AcHO (#166), (10-10) surface plane, d_slab = 6.0 Å by hybrid DFT (HSE06) -> calculated minimum direct energy gap 2.505 eV
AlCuRh2 (#225), (110) surface plane, d_slab = 6.3 Å by rev-vdW-DF2 -> work function 5.17 eV
HgSe4Zn3 (#156) by Stillinger-Weber (force field) -> min. optical phonon freq. at Γ (imag. as negative) 39.03 cm^-1
Mg6Sn3Sr2 (#189) by PET-MAD-S 1.6 (machine-learned potential) -> Voigt–Reuss–Hill shear modulus 22.65 GPa, E_Hill 55.65 GPa, C11 64.39 GPa, C12 21.77 GPa, C13 15.34 GPa, C33 73.59 GPa
alpha-As2Te3, W on the As site (W_As) (6-fold site), substituted fraction x = 1/12 by DFT (r2SCAN) (remark: doubtful: it includes the strain energy of another functional's geometry) -> energy of substitution 0.81 eV
BaMgGe (Pnma) by DFT (LDA) (remark: doubtful: it includes the strain energy of another functional's geometry) -> ΔEf -0.61 eV/atom
Cd4Hg2Se3Te3 (#156), neutral interstitial Te (Te_i), relative to the pure elements, supercell of 36 atoms by DFT (LDA) (remark: doubtful: it includes the strain energy of another functional's geometry) -> energy of formation 1.49 eV
Ag2PO4 (Fddd) by DFT (r2SCAN) (remark: doubtful: it relaxed to a cell whose proportions differ from the given one's by over 8%) -> atomic volume 12.9 Å^3/atom